Q: What does r²SCAN give for TaAsO4 (P2_1/c, monoclinic)?
A: The crystal density is 6.55 g/cm^3, the energy relative to competing phases is -5 meV atom⁻¹ and the cohesive energy is 6.00 eV per atom.

Q: What does r²SCAN+rVV10 give for Ag5Hf2F13 (P-1)?
A: The crystal density is 7.53 g/cm^3, the energy relative to competing phases is 10 meV atom⁻¹ and the cohesive energy is 4.70 eV per atom.

Q: What does r²SCAN give for manganochromite (manganese chromite)?
A: The crystal density is 4.97 g/cm^3, the energy relative to competing phases is -37 meV atom⁻¹ and the cohesive energy is 5.43 eV per atom.
When it is measured, the density is 4.97 g/cm³ (spinel).

Task: estimate the PBEsol result for Ag2OsO6 (P4_2/mnm, tetragonal).
Answer: crystal density 7.78 g/cm^3, energy relative to competing phases 143 meV atom⁻¹ and Fermi-level density of states 0.55 per eV per atom

Q: What does r²SCAN+rVV10 give for AgS2 (Pa-3)?
A: The crystal density is 4.89 g/cm^3, the energy relative to competing phases is -39 meV atom⁻¹, the cohesive energy is 3.20 eV per atom and the Fermi-level density of states is 0.44 per eV per atom.

Task: estimate the r²SCAN result for Co2Pt (C2/m, monoclinic).
Answer: crystal density 13.79 g/cm^3, energy relative to competing phases 89 meV atom⁻¹, cohesive energy 5.08 eV per atom and Fermi-level density of states 0.61 per eV per atom

Q: What does r²SCAN give for HeY8N8 (F-43m, cubic) (no spin)?
A: The crystal density is 5.74 g/cm^3 and the cohesive energy is 5.90 eV per atom.

Q: What does r²SCAN give for BiSbO3 (P2_1/c, monoclinic)?
A: The crystal density is 7.52 g/cm^3 and the cohesive energy is 4.00 eV per atom.